Simulation summary

compound & symmetry & method & remark & energy of formation [eV/atom] \\
\hline
tetragonal Zn$_4$Bi$_2$IBr & I$\bar{4}$, #82 & DFT-LDA & - & -0.16 \\
hexagonal Ti$_4$Cd$_3$ & P6/mmm, #191 & HSE06 hybrid DFT & doubtful & 0.16 \\
NbW2MoB4 & Amm2 & HSE06 hybrid DFT & - & -0.57 \\
trigonal B$_3$N$_2$Sb & P3m1, #156 & SCAN & doubtful: it includes the strain energy of another functional's geometry & 0.05 \\
tetragonal BaInN & P4/nmm, #129 & r2SCAN+rVV10 & - & -0.56 \\
rhombohedral LiGeNO & R3m, #160 & RPA@r2SCAN & - & -1.28 \\
Pb3CdSn2Te6 & Amm2 & rSCAN & doubtful: it includes the strain energy of another functional's geometry & -0.39 \\
Zn2Ga2Sn2BiSb5 & C2 & HSE06 hybrid DFT & - & -0.10 \\
monoclinic Sr$_2$Mg$_2$Au$_2$SiGe$_3$ & C2, #5 & AM05 & doubtful: it includes the strain energy of another functional's geometry & -0.55 \\
orthorhombic Li$_2$SiSe$_3$ & Imm2, #44 & AM05 & doubtful: it includes the strain energy of another functional's geometry & -0.84 \\
trigonal In$_3$Al$_3$P$_5$Bi & P3m1, #156 & MS-B86bl & - & -0.28 \\
LaAs2O4I & P4/mmm & MACE-MPA-0 (machine-learned potential) & - & -1.65 \\
tetragonal BeZnTe$_2$ & I$\bar{4}$2d, #122 & PET-MAD-S 1.6+D3(BJ) (machine-learned potential) & - & -0.51 \\
trigonal Zr$_3$S$_2$Se$_4$ & P$\bar{3}$m1, #164 & optB88-vdW & doubtful: it includes the strain energy of another functional's geometry & -1.63 \\
YRu2AlSi & I4mm & r2SCAN meta-GGA & - & -0.76 \\
tetragonal MoSn$_2$ & I4/mcm, #140 & mBEEF & - & 0.01 \\